Simulation summary

FeSi-type CoSi(001) surface, t_film = 11.1 Å | revPBE (remark: doubtful: it includes the strain energy of another functional's geometry) | E_surf: 1.75 J m⁻²
Al2NiTi (No. 139) | r2SCAN meta-GGA | calculated band gap: 0.00 eV
Ga2AsP (Cm), (010) surface, 5.9 Å film | DFT-LDA (remark: doubtful: it includes the strain energy of another functional's geometry) | E_surf: 0.84 J m⁻²
ordered AlAs0.5Sb0.5 (No. 160), neutral V_Al (next to 1 As and 3 Sb), +1.5% equibiaxial strain in (0001) ∥ cubic {111}, supercell size: 52 atoms | RPBE | calculated largest gap near E_F: 0.218 eV | calculated energy of the lowest unoccupied state relative to the highest occupied state: 0.000 eV
AgCu2Ni3Sn2 (No. 65), Zn_Cu (next to 8 Ni and 4 Sn), 12.5% Zn doping | DFT (PBE) | cell length a: 8.147 Å | lattice constant b: 14.17 Å | lattice parameter c: 4.044 Å | average distance from the dopant site to its 12 nearest neighbors: 2.712 Å | atomic volume change ΔΩ/Ω_0: 0.743 %
rutile-type F2Zn | PBEsol+D3(BJ) | calculated band gap: 3.37 eV [experiment: band gap = 7.0 eV]
WSi2, (110) film, about 11 Å thick, with Nb for the outermost W | DFT (PBEsol) | avg. NN distance r_NN: 2.580 Å | out-of-plane distance between the outermost atoms: 9.156 Å | substituent–host nearest-neighbor distance in the film: 2.604 Å
CoFe3MnNi3 (No. 115) | PET-OMat-S (machine-learned potential) | G_H: 83.68 GPa | aggregate Young's modulus Y (VRH): 195.4 GPa | max. Γ phonon freq. (computed cell): 269.3 cm-1
ordered PtGe0.5Si0.5 (No. 31) | DFT (PBEsol) | cell length a: 3.631 Å | lattice constant b: 5.705 Å | lattice parameter c: 5.998 Å | ρ_calc: 13.12 g/cm3 | avg. NN distance r_NN: 2.458 Å | minimum nearest-neighbour distance: 2.420 Å
MoGeSi (I4mm), (110) surface, 6.8 Å film | DFT (PBE) | work function φ: 4.32 eV
ordered Sn1.5Si1.5N4 (No. 6), neutral Xe_i, calculated in a cell of 28 atoms | HSE06@PBE | calculated largest gap near E_F: 2.579 eV | calculated energy of the lowest unoccupied state relative to the highest occupied state: 2.579 eV
C2MoN4Ta4W (No. 8) | DFT-LDA | calculated band gap: 0.00 eV
HfSnS4 (P2/m) | HSE06 hybrid DFT | calculated band gap: 0.68 eV
SSb2Te2 (No. 160) | MACE-MPA-0+D3(BJ) (machine-learned potential) | lowest optical phonon frequency at Γ (imaginary shown as negative): 59.65 cm-1
3R-TaSe2 (R3m), sheet, 1 layer | PBE+D3(BJ) | avg. NN distance r_NN: 2.602 Å | out-of-plane distance between the outermost atoms: 3.364 Å | cell length a: 3.438 Å
half-Heusler BiMgNi(110) surface, t_film = 6.7 Å | DFT (PBE) | density of electronic states g(E) within roughly 0.2 eV on either side of the Fermi level: 0.710 states/eV per atom